DFT results

1. gas-phase ligand-exchange reaction RuHF4 + SiH4 → RuH2F3 + SiH3F: PBE0-D3(BJ)//ωB97X-D3(BJ) (remark: not checked against measurements) ΔH‡(298 K) from separated reactants on the quartet surface 38.9 kJ mol⁻¹
2. magnesium-doped Hf0.5Zr0.5O2 in the polar Pca2_1 phase, Mg on 6.25% of cation sites with compensating V_O on 3.12% of O sites, in-plane lattice fixed to the polar phase's (001) plane at 0% biaxial strain, most stable orientation of this phase, one Hf15Zr15Mg2O62 special quasirandom structure: GGA-PBEsol (remark: not checked against measurements) pseudocubic lattice parameter, shortest axis 5.040 Å, second-longest pseudocubic lattice parameter 5.071 Å, largest of the three pseudocubic cell lengths 5.214 Å
3. hydroxylated m-ZrO2(001) surface at a bridging OH coverage of 7.5 nm⁻², band of the O-H stretch of hydrogen-bonded OH bonded to two Zr (2 modes per cell) at the reacting site before the step O-H* + HfCl4 → O-HfCl3* + HCl, slab model with a cell area of 1.1 nm²: rev-vdW-DF2 (remark: such values missed their lab check in r2SCAN+rVV10) harmonic band position averaged over modes with intensities as weights 3395 cm-1
4. hydroxyl-terminated wurtzite ZnO(0001) with bridging OH at a surface density of 5.6 nm⁻², O atom (in C5H13InNO; bonded to H and In, and to Zn of the surface; accepting an H bond from O) of the adsorbed product of the step O-InMe(dmp)* + H2O → O-In(OH)(dmp)* + CH4 (earlier: InMe2(dmp) binds at O-H and loses Me as CH4; dmp = 3-dimethylaminopropyl), surface concentration Γ = 0.92 nm⁻²: r2SCAN+rVV10 (remark: the slab has an unscreened polarization field; the product may have lower forms) O-H bond distance 0.97 Å, O-In bond distance 2.29 Å, O–Zn bond length to the surface 2.02 Å, H···acceptor distance of the hydrogen bond accepted from O 2.25 Å, vertical position with respect to the top non-H surface atom prior to adsorption 0.6 Å